{"formula": "AuO2Rh", "sg": "R-3m, No. 166", "xc": "PBEsol", "remark": "doubtful: two programs disagree under PBEsol", "n(193 nm)": 1.867}
{"formula": "Al3Ga3N4Sb2", "sg": "P3m1, No. 156", "xc": "PBEsol", "n(193 nm)": 1.369}
{"formula": "AlAu4Ga3Zr4", "sg": "P-43m, No. 215", "case": "+3% uniaxial deformation along [001]", "xc": "HSE06", "remark": "doubtful: two programs disagree under PBEsol", "n(193 nm)": 1.473}
{"formula": "Al4GaN4As", "sg": "I-4m2", "case": "+3% uniaxial strain along [001], other dimensions held", "xc": "MVS", "n(193 nm)": 2.927, "imaginary refractive index (193 nm)": 1.800}
{"formula": "AuCu5P", "sg": "P4/mmm, No. 123", "xc": "r2SCAN", "remark": "doubtful: two programs disagree under PBEsol", "n(193 nm)": 1.370}
{"formula": "GaO4V", "sg": "I4_1/amd, No. 141", "xc": "PBEsol", "n(193 nm)": 1.703, "imaginary refractive index (193 nm)": 0.980, "direction-averaged n(0)": 2.170, "birefringence (ne − no)": 0.000}
{"formula": "Au4Br8CdHg", "sg": "Amm2, No. 38", "xc": "PBEsol", "remark": "doubtful: it relaxed to a cell whose proportions differ from the given one's by over 8%", "n(193 nm)": 1.731, "imaginary refractive index (193 nm)": 1.211, "direction-averaged n(0)": 2.264}
{"formula": "CaORh", "sg": "P4_2/mmc, No. 131", "case": "lattice parameters set to CaRhN values", "xc": "r2SCAN", "n(193 nm)": 1.570, "imaginary refractive index (193 nm)": 1.031}